hydroxyl-covered α-Al2O3(0001) surface bearing 15.3 bridging OH groups nm⁻², reaction O-H* + MgCp2 → O-Mg(C5H5)* + CpH (first ligand exchange), 1.37 nm² supercell; HSE06-D3(BJ)//r²SCAN+rVV10 (remark: r2SCAN+rVV10 missed its lab check on barriers; a higher saddle may lie on the way; the path ends above the lowest product, and the step's own rise may be far lower); overall kinetic barrier for reaction and desorption (largest cumulative climb between any state and a later one) 1.09 eV
amorphous In-Zn oxide (In:Zn = 2:1), O atom (bonded to 3 In and 2 Zn; 3.07 Å from the defect) at an O vacancy (charge +2; the missing O was bonded to 4 In and 1 Zn; nearest metals In at 2.3 Å, In at 2.3 Å, Zn at 2.4 Å, In at 2.4 Å and In at 2.5 Å); LAK on r²SCAN geometries (remark: such values missed their lab check; a learned potential made the glass); oxygen-17 quadrupolar coupling C_Q -1.57 MHz
gas-phase ligand exchange Ti(CH3)2Cp2 + SiH2Cl2 → Ti(CH3)Cp2Cl + SiH2ClCH3; PBE0-D3(BJ)//ωB97X-D3(BJ) (remark: not checked against measurements; part of the path wasn't followed, so the barrier may be higher); singlet TS enthalpy relative to isolated reactants (T = 298 K) 41.7 kJ/mol
iPrOH adsorbed on fluorinated rutile SnO2(110), with 4.7 terminal F and 4.7 bridging F per nm², molecular adsorbate, areal density 0.78 nm⁻²; r²SCAN+rVV10; deformation energy of the surface 0.96 eV; distortion energy of the adsorbate, E_dist,ads 0.13 eV; E_int between the deformed adsorbate and surface -2.12 eV; nonlocal dispersion contribution to the adsorption energy -0.35 eV
gas-phase SiH2Cl2 oxidative addition at (acac)Ir(COD) forming (acac)IrH(SiHCl2)(COD), acac: acetylacetonate, cod: 1,5-cyclooctadiene; PBE0-D3(BJ)//ωB97X-D3(BJ) (remark: the same calculation in ωB97M-V missed its lab check on transition metals' reaction enthalpies); enthalpy change from reactants to products at 298 K -75.2 kJ/mol
Al vacancy near the pseudomorphic Al0.25Ga0.75N/GaN(0001) interface, 1.6 Å into Al0.25Ga0.75N from interface 1, Ga-face (0001) GaN against Al0.25Ga0.75N, site bonded to 4 N; HISS (remark: one site in one model; a broken-symmetry spin state; the same calculation in HSE06 missed its lab check); effective U for charge state 0 0.24 eV
the reaction MoBr4* → MoBr3* + Br* on Mo(110) precovered with 10.7 CO per nm², 1.12 nm² cell; RPBE//rev-vdW-DF2 (remark: the clean surface's value is doubtful; it binds differently on the clean surface); change in apparent activation energy relative to the clean surface, both measured from the gas phase 5.16 eV
polar orthorhombic (Pca21) HfO2 with Y on 6.25% of the cation sites and compensating vacancies on 1.56% of the O sites, (111) film at -1% biaxial strain, one quasi-random Hf30Y2O63 cell, uniform polarization reversal with oxygen crossing the cation planes, through Pbcm; r2SCAN meta-GGA (remark: the same calculation in r2SCAN+rVV10 missed its lab check; real films switch at far lower fields); intrinsic E_c from the steepest slope of the path (forward) 18.9 MV/cm; intrinsic coercive field from the maximum slope of the switching path, backward 18.6 MV/cm
gaseous CoEt(CO)4, name: tetracarbonyl(ethyl)cobalt; ωB97M-V without VV10//ωB97X-D3(BJ); total dipole moment 0.18 D
amorphous indium gallium zinc oxide with an atomic ratio of In:Ga:Zn = 3:1:1, Zn atom (bonded to 4 O at 1.91 to 2.07 Å), defect-free quenched configuration #8; HSE06 on r²SCAN geometries (remark: such values missed their lab check; a learned potential made the glass); ⁶⁷Zn quadrupole coupling constant (C_Q) -24.8 MHz
diamond cubic silicon, pair made of a Fe interstitial and Au on a lattice site, charge -1, spin 2, about Cs symmetry, nucleus: Fe with 9 Si at 2.41 to 2.88 Å and 1 Au at 2.53 Å, part of the defect and with the most spin; r²SCAN on HSE06 geometries (remark: the ground state is unsure); N↑ − N↓ in the atom's Voronoi cell 2.691 electrons
In-Ga-O in the amorphous phase (In:Ga at. ratio 1:2), O atom (bonded to 3 In; 3.53 Å from the defect) at an O vacancy holding one H (charge -1; as H on metal; the missing O was bonded to 3 Ga; nearest metals Ga at 1.6 Å, In at 2.2 Å, Ga at 2.3 Å, Ga at 2.9 Å and Ga at 3.4 Å); LAK on r²SCAN geometries (remark: such values missed their lab check; a learned potential made the glass; metals trap two of the electrons, and in HSE06 such forms are almost never as stable as charge +1; the sign means little, as η is near 1); oxygen-17 quadrupolar coupling C_Q 4.99 MHz
SiHI3 on Si-precovered (15.3 nm⁻²) Ni-terminated δ-Ni2Si(100), b<a<c, supercell area of 1.05 nm²; optB88-vdW//rev-vdW-DF2 (remark: the same calculation in rev-vdW-DF2 missed its lab check on clean surfaces; an adsorbed state may be short-lived; it may split as it lands; the clean surface was searched harder than the layer; it binds differently on the clean surface); adsorption energy relative to that on the clean surface (positive = destabilized) 1.42 eV
wurtzite aluminum nitride, P on the N site, charge +4, atom: N with 1 P at 1.76 Å and 3 Al at 1.87 to 1.98 Å, 1.8 Å from the defect; r²SCAN ΔSCF (remark: such values missed their lab check; metastable, as the same atoms form a lower defect); final-state relaxation contribution to the N 1s BE shift from the perfect-lattice value -0.27 eV
pre-reaction complex of the gas-phase protolysis TaBr5 + H2O2 → Ta(OOH)Br4 + HBr, spin multiplicity 1; r²SCAN-D4//ωB97X-D3(BJ) (remark: not checked against measurements); H(298 K) − ΣH(free reactants, 298 K) -66.0 kJ/mol
Mn at the (21-31) twin boundary in hcp Ru, substituting for Ru, 3.21 solute atoms per nm²; r²SCAN + Landauer transport (remark: this method missed its lab check on pure metals' clean boundaries; the functionals differ widely on the added resistance; what a magnetic solute adds depends strongly on the functional; may not be converged); solute-induced increase in specific grain boundary resistance 0.095 fΩ m²; ASR (area-specific resistance) 0.863 fΩ m²; ⟨R⟩, average electron reflection probability 56.7 %; Landauer conductance per unit area 0.6567 ×10¹⁵ S/m²